Crystal & System & Functional & Remark & Result \\
\hline
a-SiO$_2$ (4.1 OH/nm²) & reaction O-H* + PH2(tBu) → O-PH(tBu)* + H2 (PH2(tBu) = (tert-butyl)phosphine), 1.45 nm² cell, gas at 10 Pa & transition-state theory on HSE06-D3(BJ)//r2SCAN+rVV10 & r2SCAN+rVV10 missed its lab check on sticking probabilities; one patch of a glass that a learned potential made; the slab has a lower form; with estimated vibrations & Arrhenius activation energy E$_a$ with the adsorbed state as initial state, T = 250 °C 2.86 eV; log10(k/s⁻¹) from the adsorbed state at 250 °C -16.3; log10 of the back-reaction rate constant in s⁻¹ at 250 °C -9.7; log10 γ (γ = reaction probability per collision) at 250 °C -24.8 \\
gas-phase reaction SiH(CH3)3 → SiH(CH3)2 + CH3 & - & a collision-limit estimate on CCSD(T)//PBE0-D3(BJ) with Lindemann falloff & not checked against measurements & decadic logarithm of the maximum rate coefficient in s⁻¹ at 300 °C in 100 Pa of N$_2$ -15.6 \\
non-crystalline In–Ga–Zn oxide with [In]:[Ga]:[Zn] = 1:2:1 & In atom (neighbours O at 2.11, 2.12, 2.16, 2.16 and 2.21 Å; nearest metal Zn at 3.12 Å; 3.65 Å from the defect) at an O vacancy holding one H (charge 0; as H on metal; the missing O was bonded to 3 In and 1 Ga; nearest metals Ga at 2.2 Å, In at 2.4 Å, In at 2.5 Å, In at 2.6 Å and Zn at 3.1 Å) & DFT-r2SCAN & not checked against measurements; a learned potential made the glass; it may ionize in a larger cell; this method's Ga and In couplings were 30 to 70% too small in two measured radicals; the isotropic part lacks core polarization; this form is never the stable one in HSE06 & ¹¹⁵In hyperfine tensor average (A$_{xx}$ + A$_{yy}$ + A$_{zz}$)/3 91.3 MHz; ¹¹⁵In hyperfine interaction along the principal axis of weakest coupling 90.5 MHz; ¹¹⁵In hyperfine interaction along the principal axis of second-strongest coupling 91.0 MHz; ¹¹⁵In HFCC (largest-magnitude principal component) 92.4 MHz \\
low-density a-InGaZnO$_4$ (ρ = 4.75 g/cm³) & Zn atom (bonded to 4 O at 1.91 to 1.99 Å), defect-free, quenched sample 3 & HSE06 on r2SCAN geometries & such values missed their lab check; a learned potential made the glass; the sign means little, as η is near 1 & QCC C_Q for Zn-67 22.4 MHz \\
amorphous In-Zn mixed oxide with a molar In-to-Zn ratio of 1:2 & O atom (bonded to 1 In and 3 Zn; 2.55 Å from the defect) at an O vacancy holding two H (charge +2; as one H on metal and a hydroxyl; the missing O was bonded to 2 In and 2 Zn; nearest metals Zn at 1.9 Å, In at 2.0 Å, In at 2.3 Å, Zn at 3.0 Å and Zn at 3.5 Å) & DFT-r2SCAN & not checked against measurements; a learned potential made the glass; without the cell's charged background, about 0.2 eV higher per unit of positive charge; with the core hole its sign may differ & initial-state chemical shift of the O 1s binding energy from its mean in the defect-free film 0.09 eV; change in the atom's initial-state O 1s binding energy on introducing the defect 0.27 eV \\
bare AlN(10-10) & C atom (in C2H5O; bonded to 2 H, O and C) of reacted EtOH (split into C2H5O (on Al) and H (on N)), coverage 1.08 per nm² & r2SCAN ΔSCF on r2SCAN+rVV10 geometries & not checked against measurements; other products may be lower & core-level C 1s binding-energy shift (relative to C bonded to 2 H, O and C in gaseous EtOH) -1.45 eV; initial-state part of the C 1s shift (relative to C bonded to 2 H, O and C in gaseous EtOH) 0.02 eV; final-state (screening) part of the C 1s shift (relative to C bonded to 2 H, O and C in gaseous EtOH) -1.47 eV \\
non-crystalline In–Ga–Zn oxide with [In]:[Ga]:[Zn] = 2:1:2 & O atom (bonded to 1 In and 2 Zn; 3.00 Å from the defect) at interstitial H (charge -1; as a hydroxyl; nearest metals Zn at 2.4 Å, Zn at 2.4 Å, Zn at 2.6 Å, In at 2.9 Å and In at 3.0 Å) & LAK on r2SCAN geometries & such values missed their lab check; a learned potential made the glass; it may ionize in a larger cell; metals trap two of the electrons, and in HSE06 such forms are almost never as stable as charge +1; includes a lasting rearrangement of the glass & ¹⁷O quadrupolar coupling constant C_Q 4.54 MHz \\
In-doped 3C-SiC (F-43m) with 3.12% of the C sites substituted (1.5×10²¹ cm⁻³) & periodic array of neutral dopants, at the undoped r2SCAN lattice, no spin-orbit coupling & LAK on r2SCAN geometries & not checked against measurements & change in energy with doping of the lowest level split from the top of the valence band, for majority spin -0.289 eV; majority-spin VB edge spectral weight in the lowest split component 80 %; shift due to doping of the second-lowest majority-spin level arising from the splitting of the valence band maximum (VBM) 1.630 eV; VBM spectral weight in the second lowest of its split levels (majority spin) 15 % \\